DFT results

r2SCAN+rVV10 predicts that a-Ge12Si8Te80 (remark: a learned potential made the glass) has a harmonic specific heat at 500 K of 0.218 J/g·K and a harmonic specific heat at 600 K of 0.219 J/g·K. r2SCAN+rVV10 predicts that amorphous Si89N11 at 2.247 g/cm³ (remark: a learned potential made the glass) has a harmonic specific heat at 500 K of 0.850 J/g·K and a harmonic specific heat at 600 K of 0.875 J/g·K. DFT (r2SCAN) predicts that a-Mo44B40Ti10W6 (remark: a learned potential made the glass) has a harmonic specific heat at 500 K of 0.363 J/g·K and a harmonic specific heat at 600 K of 0.374 J/g·K. DFT (r2SCAN) predicts that amorphous W52B40Hf8 (remark: a learned potential made the glass) has a harmonic specific heat at 500 K of 0.199 J/g·K and a harmonic specific heat at 600 K of 0.205 J/g·K.